Simulation summary

Cu₂TeBr₆ [R3̄] / r²SCAN+D3(BJ) / m_e* 0.62 m_0
HfGeO₄ [I4₁/amd] / DD-RSH-CAM / calculated widest band gap in the vicinity of the Fermi level 7.869 eV / calculated HOMO-LUMO gap 7.869 eV